Pb4SrBa3 (space group Cm, no. 8) | r²SCAN (remark: doubtful: it includes the strain energy of another functional's geometry) | BaPb–SrPb mixing energy (Cmcm endmembers as reference): 6.595 meV/atom